DFT results

crystal, space group, case, method, result
Na₅Ir₂(HF₂)F₁₀, C2, no spin, r2SCAN meta-GGA, mass density 4.69 g/cm3; cohesive energy 3.89 eV atom⁻¹
yttrium palladium silicide YPd₂Si₂, I4/mmm, -, r2SCAN meta-GGA, net spin moment 0.00 μB/atom